First-principles data

With RPBE//rev-vdW-DF2, we obtain for the surface reaction CCCCC_ads → CCC_ads + C2_ads on Al3Ta(110), Al termination (remark: not checked against measurements) a reaction energy at infinite separation of the adsorbed species of -1.02 eV.

Calculations on an O atom (neighbours Zn at 1.93 Å (which has 3 O), Zn at 2.00 Å (4 O), In at 2.09 Å (5 O), In at 2.13 Å (6 O); 2.77 Å from the defect) at an O vacancy holding one H (charge +1; as H on metal; the missing O was bonded to 2 In and 2 Zn; nearest metals Zn at 1.8 Å, Zn at 2.3 Å, In at 2.5 Å, In at 2.6 Å and Zn at 2.8 Å) in amorphous In-Zn-O with In:Zn = 1:3 with LAK ΔSCF on r²SCAN geometries (remark: not checked against measurements; a learned potential made the glass; without the cell's charged background, about 0.2 eV higher per unit of positive charge) yield an O 1s core-level binding energy shift relative to the O average in the defect-free film of -0.21 eV.

With HSE06, we obtain for a Bi_Si center in beta-N4Si3 (net spin 0 μB at charge -1 and 1 μB at charge -2) (remark: it has rearranged away from the named sites; such barriers missed their lab check, and real ones can be far lower) an electron capture barrier E_b (classical, CCD, initial charge state q = -1) of 0.00 eV and a Marcus barrier for electron capture in charge state -1 of 0.00 eV.

With DD-r²SCAN, we obtain for the V_Hf–H_i complex in baddeleyite-type HfO2 (in its lowest form at each charge) (remark: not checked against measurements) a lowest eigenvalue of the elastic dipole tensor in charge state -3, with the Fermi level at the VBM (positive for lattice expansion) of 2.3 eV, an intermediate principal value of the elastic dipole tensor (positive = expansive) for charge state -3, Fermi level at the VBM of 6.0 eV and a highest principal component of the elastic dipole tensor, P_max (charge state -3, Fermi level at the valence band maximum, positive for expansion of the host) of 18.0 eV.

With scalar-relativistic Hartree-Fock, we obtain for an isolated system of one neutral selenium atom and one neutral antimony atom (lowest electronic state found, spin-unrestricted) (remark: unlike r2SCAN's) a number of spin-up minus spin-down electrons with the atoms 0.3 Å apart of 3, a number of spin-up minus spin-down electrons with the atoms 0.4 Å apart of 3, a number of spin-up minus spin-down electrons with the atoms 0.45 Å apart of 3, a number of spin-up minus spin-down electrons with the atoms 0.6 Å apart of 1 and a number of spin-up minus spin-down electrons with the atoms 0.7 Å apart of 1.

With r²SCAN+rVV10, we obtain for a shorted VN/PbTiO3/VN ferroelectric capacitor (tetragonal P4mm film, all layers (001)-oriented) (17 cation planes thick, ending in PbO, rock-salt VN strained to fit the film, abrupt single-domain model, planes counted from the interface that the polarization points away from) (remark: not checked against measurements; the electrode is strained by up to 5.3%) a mean net Bader charge on the cations of cation layer 1 of 1.30 e, a mean net Bader charge on the cations of cation layer 2 of 2.25 e, a mean net Bader charge on the cations of cation layer 3 of 1.42 e, a mean net Bader charge on the cations of cation layer 4 of 2.27 e, a mean net Bader charge on the cations of cation layer 5 of 1.42 e and a mean net Bader charge on the cations of cation layer 6 of 2.28 e.

Calculations on Al2Si2Y [P-3m1, No. 164] (r2SCAN structure) with PBEsol yield a Sharvin conductance per unit area through the (0001) plane of 0.160 ×10¹⁵ S/m², a Sharvin conductance per unit area through the (10-10) plane of 0.524 ×10¹⁵ S/m², a Sharvin conductance per unit area through the (11-20) plane of 0.531 ×10¹⁵ S/m² and a Sharvin conductance per unit area through the (10-11) plane of 0.467 ×10¹⁵ S/m².

Calculations on the (11-22)[1-100] symmetric tilt grain boundary in hcp Hf with r2SCAN (remark: the boundary is a wide layer) yield a radius of the largest empty sphere, measured to the nearest atom center of 2.24 Å.

With transition-state theory with Eckart tunneling on CCSD(T)//ωB97X-D3(BJ), we obtain for MoO2Cl2 + HCHO → Mo(HCOO)(OH)Cl2 (addition, gas phase) (remark: not checked against measurements; needs a change of spin, so may be far slower; may be far slower at low pressure; its basis overbinds saddles with such heavy atoms, so the barrier is probably too low) a log₁₀ k_∞ at 100 °C (singlet PES, k_∞ in cm³ molec⁻¹ s⁻¹) of -42.3, a log₁₀ k_∞ at 200 °C (singlet PES, k_∞ in cm³ molec⁻¹ s⁻¹) of -37.0, a log₁₀ k_∞ at 300 °C (singlet PES, k_∞ in cm³ molec⁻¹ s⁻¹) of -33.4 and a log₁₀ k_∞ at 400 °C (singlet PES, k_∞ in cm³ molec⁻¹ s⁻¹) of -30.7.

With ωB97M-V without VV10//ωB97X-D3(BJ), we obtain for gaseous IrH (name: iridium monohydride) (remark: not checked against measurements) an α_iso (static, electronic) of 6.02 Å^3.

With r²SCAN+rVV10, we obtain for the band of the O-H stretch of OH bonded to two Al (the higher in wavenumber of 2 such; 7 modes per cell) on hydroxylated α-Al2O3(0001) (15.3 bridging OH/nm²) (1.4 nm² cell) (remark: not checked against measurements) an infrared band strength per cell for out-of-plane polarisation of 92 km/mol.

Calculations on the surface reaction CH2CHCHCH2(ads) + O(ads) → CH2CHCHCH(ads) + OH(ads) on Ru(0001) with RPBE//rev-vdW-DF2 yield an E_act vs. separately adsorbed reactants of 1.46 eV.

Calculations on the gas-phase dissociation Si(OH)(OtBu) → Si(OH) + OtBu with r²SCAN-D4//ωB97X-D3(BJ) (remark: not checked against measurements) yield a dissociation energy at 0 K of 4.62 eV.

With HISS, we obtain for an O vacancy with added 2 H near the interface of amorphous HfO2 on amorphous InGaZn4O7 (0.2 Å into the amorphous HfO2 from interface 1) (remark: one site in one model; one charge is only metastable; the passivant doesn't stay bonded at the defect; the defect moves or rebonds away from this site; a nearby site is lower; a lower state of another sort isn't counted; includes a wider rearrangement of the stack; the same calculation in HSE06 missed its lab check) a (+4/+2) charge transition level above the a-InGaZn4O7 VBM of 3.93 eV.

With transition-state theory on rev-vdW-DF2//r²SCAN+rVV10, we obtain for the reaction Hf(MeCp)2Me(OMe) → Hf(MeCp)2(OMe)* + Me* (Hf(MeCp)2Me(OMe) = methoxo(methyl)bis(methylcyclopentadienyl)hafnium) at a full inhibitor layer of acetic acid (bound by AcOH → C2H3O2* + ½ H2; 6.7 per nm²), less one molecule per cell, on bare (111) face of copper (1.48 nm² cell, gas at 10 Pa) (remark: not checked against measurements; a product has no bond to the surface, and might desorb; an unconfirmed saddle; the inhibitors move aside, over an unknown barrier; the product can fall back, so it assumes a further step that takes 1 s; with estimated vibrations) a log₁₀ of the net reaction rate per surface site (s⁻¹) at 150 °C, side reactions ignored of -23.4, a log₁₀ of the net reaction rate per surface site (s⁻¹) at 250 °C, side reactions ignored of -21.9 and a log₁₀ of the net reaction rate per surface site (s⁻¹) at 350 °C, side reactions ignored of -20.8.

Calculations on the reaction Ru(dmpd)2 → Ru(dmpd)* + dmpd* (Ru(dmpd)2 = bis(2,4-dimethylpentadienyl)ruthenium) on OH-terminated a-MoO3 (4.1 OH/nm²) as a model for molybdenum native oxide (1.46 nm² cell) with HSE06-D3(BJ)//r²SCAN+rVV10 (remark: not checked against measurements; one patch of a glass that a learned potential made) yield an energy change from isolated reactants to adsorbed products, surface annealed of -0.03 eV.

With RPBE + transition-state theory with r²SCAN vibrations, we obtain for Sc vacancy in ScSi [Cmcm] (remark: the same calculation in r2SCAN missed its lab check on diffusion in compounds) a base-10 logarithm of the b-axis defect diffusivity in cm²/s at 300 °C of -23.6.

With rev-vdW-DF2, we obtain for AlF2 adsorbed on Ir(111) a d_min(Al–Ir), adsorbate Al to surface Ir of 2.54 Å and a longest intra-adsorbate Al-F bond length of 1.72 Å.

Calculations on the gas-phase dissociative electron attachment e⁻ + InMe2(NHMe) → InMe(NHMe) + CH3⁻ with ωB97M-V//ωB97X-D3(BJ) (remark: not checked against measurements) yield an E_th (thermochemical, 0 K) of 2.71 eV.

With rev-vdW-DF2 on r²SCAN+rVV10 geometries, we obtain for the reaction Si-F + HBr → Si-Br + HF of one molecule with one Si-F bond in fluorine-doped silicate glass (SiOF) with 7 at% F (Si36F8O68 supercell) (at one 1.58 Å bond picked for a low product, with the attacked Si bonded to 1 F and 3 O, and the leaving F to 1 Si) (remark: not checked against measurements; the glass is a bond-switching model) a relative energy ΔE of the reactant complex (free gas + empty glass = 0) of -0.40 eV.

Calculations on a Si atom (in C4H13N2Si; bonded to H and 2 N, and to O of the surface) of the adsorbed product of the step O-H* + SiH(NMe2)3 → O-SiH(NMe2)2* + HNMe2 on α-cristobalite SiO2 (101) with silanol number α_OH = 4.9 nm⁻² (single silanols) (coverage 0.61 per nm²) with PBEsol ΔSCF on r²SCAN+rVV10 geometries (remark: its lab check passed, but had no case like this; the product may have lower forms) yield a BE(Si 2p3/2) relative to E_vac of the surface prior to adsorption (single-line experimental calibration) of 107.17 eV and a Si 2p3/2 BE shift from the substrate signal of -1.24 eV.

With transition-state theory on optB88-vdW//r²SCAN+rVV10, we obtain for the reaction Hf(NMe2)4 → C8H23HfN4* + H* (by C-H scission, on the surface's metal atoms; Hf(NMe2)4 = tetrakis(dimethylamido)hafnium) at a full inhibitor layer of bis(dimethylamino)dimethylsilane (bound by SiMe2(NMe2)2 → SiC4H12N* + C2H6N*; 1.1 per nm²), less one molecule per cell, on clean TiN(100) (1.78 nm² cell, gas at 10 Pa) (remark: not checked against measurements; no path to this product was searched; with estimated vibrations) a log₁₀ of the net reaction rate per surface site (s⁻¹) at 150 °C, side reactions ignored of -16.4, a log₁₀ of the net reaction rate per surface site (s⁻¹) at 250 °C, side reactions ignored of -10.8 and a log₁₀ of the net reaction rate per surface site (s⁻¹) at 350 °C, side reactions ignored of -7.0.

Calculations on the etch step (*Ge)3GeCl + H2O(g) → (*Ge)3Ge(OH) + HCl(g) (H2O replacing Cl) on Ge(111) surface with each topmost Ge atom bonded to one Cl atom (1.25 nm² cell) with HSE06-D3(BJ)//r²SCAN+rVV10 with a CCSD(T) cluster correction (remark: r2SCAN+rVV10 missed its lab check on barriers) yield a barrier height ΔE‡ above the adsorbed pre-reaction complex of 1.08 eV, a transition state energy E_TS referenced to the free reactants of 0.98 eV, a reverse activation barrier with respect to the adsorbed final state of 0.68 eV and an overall energy barrier (largest increase from any state to a subsequent one, including desorption) of 1.08 eV.

Calculations on the gas-phase ion-pair formation e⁻ + Hf(NMe2)4 → Hf(NMe2)3⁺ + NMe2⁻ + e⁻ with r²SCAN-D4//ωB97X-D3(BJ) (remark: not checked against measurements) yield an E_th (thermochemical, 0 K) of 8.69 eV.